DFT results

At the HSE level, O24 Po1 W7 in P1 shows a computed Eg^SOC of 1.84 eV, a ρ_calc of 7.15 g/cm3 and a formation energy with respect to competing phases of 71 meV atom⁻¹.